DFT results

revPBE+D3(BJ) predicts that a neutral vacant Sb site (next to 2 Al and 2 B) in orthorhombic InBAl₂Sb₄ in Pmm2 (32-atom simulation cell, with respect to the elemental phases) (remark: doubtful: it includes the strain energy of another functional's geometry) has a defect formation enthalpy ΔHf of 3.27 eV.
DFT (PBE) gives a neutral Si vacancy (next to 4 Co, 2 Ni and 2 Si) in CoNiSi2 in Pmc21 (32-atom cell, from the pure elements) (remark: doubtful: it includes the strain energy of another functional's geometry) a defect formation enthalpy ΔHf of 2.85 eV.
DFT (PBE) gives a neutral P interstitial in monoclinic ordered In₀.₇₅Ga₀.₂₅P₀.₅As₀.₅ in Pm (32-atom simulation cell, with respect to the elemental phases) (remark: doubtful: it includes the strain energy of another functional's geometry) a defect formation enthalpy ΔHf of 2.11 eV.
DFT (LDA) predicts that a neutral H interstitial in Hf in Fm-3m (27-atom cell, from the pure elements) (remark: doubtful: it includes the strain energy of another functional's geometry) has a defect formation enthalpy ΔHf of -1.02 eV.
r2SCAN+D3(BJ)-ATM predicts that a neutral Mg interstitial in MgS in P63mc (64-atom cell, S-rich) (remark: doubtful: it includes the strain energy of another functional's geometry) has a defect formation enthalpy ΔHf of 7.09 eV.
PET-MAD-S 1.6 (machine-learned potential) gives a neutral Se-on-Sn antisite in a sheet of SnZrSe₄ (36-atom simulation cell, with respect to the elemental phases) a defect formation enthalpy ΔHf of 1.94 eV.
rev-vdW-DF2 gives a neutral vacant Pd site in orthorhombic PdSeS in Pca2₁ (24-atom simulation cell, with respect to the elemental phases) a defect formation enthalpy ΔHf of 1.46 eV.
DFT (PBEsol) gives a neutral vacant S site in corundum-type indium sulfide (30-atom supercell, In-rich conditions) a defect formation enthalpy ΔHf of 1.04 eV.
PET-OMat-S (machine-learned potential) predicts that a neutral Pt interstitial in PtNi3Si4 in Pmc21 (32-atom cell, from the pure elements) has a defect formation enthalpy ΔHf of 0.45 eV.
DFT (PBEsol) gives a neutral vacant Al site in zinc-blende aluminum phosphide (32-atom supercell, Al-rich conditions) (remark: doubtful) a defect formation enthalpy ΔHf of 5.21 eV.
PET-OMat-S (machine-learned potential) predicts that a neutral vacant N site (site 6 of 6) in trigonal ordered Ga₀.₅Al₀.₅N in P3m1 (48-atom simulation cell, with respect to the elemental phases) has a defect formation enthalpy ΔHf of 3.09 eV.
PET-MAD-S 1.6 (machine-learned potential) gives a neutral Ta-on-Ti antisite (next to 12 Al) in tetragonal Al₅TaTi₂ in P4/mmm (32-atom simulation cell, with respect to the elemental phases) a defect formation enthalpy ΔHf of 0.69 eV.
MACE-MPA-0 (machine-learned potential) predicts that a neutral Ta-on-Li antisite in rhombohedral ordered Na₀.₅Li₀.₅TaO₃ in R3 (40-atom simulation cell, with respect to the elemental phases) has a defect formation enthalpy ΔHf of 3.71 eV.
DFT (PBE) predicts that a neutral C vacancy (next to 1 Hf, 1 Nb and 4 Ta) in HfTaNbC3 in I4mm (30-atom cell, from the pure elements) has a defect formation enthalpy ΔHf of 0.46 eV.
optB88-vdW predicts that neutral Li in an interstitial position in orthorhombic titanium dioxide (TiO₂) in Pnma (24-atom supercell, O-rich conditions) (remark: doubtful: it includes the strain energy of another functional's geometry) has a defect formation enthalpy ΔHf of -1.38 eV.
DFT (PBEsol) gives neutral H in an interstitial position in hexagonal Ti₅Ge₃ in P6₃/mcm (32-atom supercell, Ti-rich conditions) a defect formation enthalpy ΔHf of -0.68 eV.